* BiV$_{3}$O$_{6}$ (space group C2/m): r2SCAN+U+rVV10 maximum atomic magnetic moment μ$_{max}$ 1.49 μB, magnetic polarization J 0.00 T, energy of the lowest non-ferromagnetic order relative to the ferromagnetic state -36 meV per magnetic atom
* Cs$_{4}$PtAu$_{2}$ (space group Pnma): r2SCAN total magnetic moment per atom 0.00 Bohr magnetons per atom
* Mo2CoNiPt3 (space group P21/m): r2SCAN maximum atomic magnetic moment μ$_{max}$ 1.80 μB, magnetic polarization J 0.00 T, absolute spin polarisation at the Fermi level 0.00 %, energy of the lowest non-ferromagnetic order relative to the ferromagnetic state -69 meV per magnetic atom
* Ti$_{2}$VO$_{6}$ (space group Cc): r2SCAN+U shear modulus G 106 GPa, elastic modulus (E) 271 GPa
* ScNiZn$_{3}$Bi$_{4}$ (space group R3m): r2SCAN+rVV10 density ρ 7.92 g/cm³, energy above the convex hull of competing phases 280 meV/atom, energy of cohesion 2.71 eV/atom, DOS at E$_{F}$ 0.48 per eV per atom
* Ti2GaN (space group P63/mmc): r2SCAN total magnetic moment per atom 0.00 Bohr magnetons per atom
* Fe3CoGe2 (space group P3m1): r2SCAN+rVV10 formation enthalpy -0.03 eV/atom
* CuInO(AsO$_{4}$) (space group Pnnm): r2SCAN+rVV10 formation enthalpy -1.36 eV/atom
* RbU$_{2}$O$_{6}$ (space group P4mm): r2SCAN B$_{0}$ 146 GPa
* InAlS$_{3}$ (space group P6$_{1}$): r2SCAN formation enthalpy -1.02 eV/atom
* VMn$_{4}$H$_{5}$ (space group I4/m): r2SCAN maximum atomic magnetic moment μ$_{max}$ 2.70 μB, magnetic polarization J 1.51 T, absolute spin polarisation at the Fermi level 60 %
* LiTa$_{27}$O$_{27}$ (space group P4/mmm): r2SCAN shear modulus G 177 GPa, elastic modulus (E) 438 GPa
* Au$_{2}$Sn$_{2}$BO$_{5}$(BO$_{3}$) (space group P2$_{1}$): r2SCAN+rVV10 total magnetic moment per atom 0.00 Bohr magnetons per atom
* Li$_{5}$Ni$_{2}$Sc$_{2}$RuO$_{10}$ (space group C2): r2SCAN+U density ρ 4.52 g/cm³
* InGaS3 (space group Pnnm), (010) surface: r2SCAN+rVV10 ionization energy 7.05 eV
* CuF$_{2}$·2H$_{2}$O (space group Pna2$_{1}$): a study of an altermagnet's splitting in HSE06 (with r2SCAN's k-mesh correction) (remark: from a coarse k-mesh) average altermagnetic spin splitting (HSE06) 0.009 eV
* Ag2ScSbO5 (space group P3): r2SCAN+rVV10 density ρ 6.41 g/cm³, energy above the convex hull of competing phases 38 meV/atom, energy of cohesion 4.83 eV/atom
* Cr2Ga3Si (space group C2/m): r2SCAN total magnetic moment per atom 0.16 Bohr magnetons per atom
* NiCo$_{3}$S$_{4}$ (space group Cm): r2SCAN+rVV10 theoretical energy band gap 0.00 eV
* YCoSi (space group P4/nmm): r2SCAN formation enthalpy -0.71 eV/atom
* Ba$_{2}$PtSiO$_{6}$ (space group R$\bar{3}$m): r2SCAN theoretical energy band gap 1.46 eV
* Te$_{2}$Se$_{4}$ (space group C2/m): r2SCAN+rVV10 formation enthalpy 0.03 eV/atom
* Ba$_{2}$(AsO$_{4}$)F (space group C2/m): r2SCAN density ρ 5.29 g/cm³, energy above the convex hull of competing phases 29 meV/atom, energy of cohesion 5.21 eV/atom
* FeTaO$_{4}$ (space group P2$_{1}$/c): r2SCAN+U+rVV10 density ρ 7.01 g/cm³, energy above the convex hull of competing phases 109 meV/atom
* LaSc$_{2}$NbS$_{6}$ (space group P2$_{1}$/c): r2SCAN+rVV10 formation enthalpy -2.05 eV/atom
* Ca$_{2}$Gd$_{2}$O$_{5}$ (space group C2/m): r2SCAN theoretical direct band gap 3.87 eV
* (100)-oriented Hg$_{2}$TeI$_{2}$ surface (space group I$\bar{4}$2d): r2SCAN+rVV10 specific surface energy 0.12 J m⁻²
* Mn$_{2}$V$_{3}$O$_{8}$ (space group P6$_{3}$): r2SCAN+U B$_{0}$ 141 GPa
* AuSiTe (space group Pbcn), no spin: r2SCAN+rVV10 atomic volume 24.8 Å^3/atom
* (10$\bar{1}$7)-oriented ScZrTa$_{4}$C$_{4}$ surface (space group R$\bar{3}$m): r2SCAN vacuum work function 3.79 eV
* YSe$_{2}$F (space group P2$_{1}$/c): r2SCAN+rVV10 formation enthalpy -2.40 eV/atom
* Ti$_{2}$ReO$_{6}$ (space group P2$_{1}$/c): r2SCAN+U density ρ 6.58 g/cm³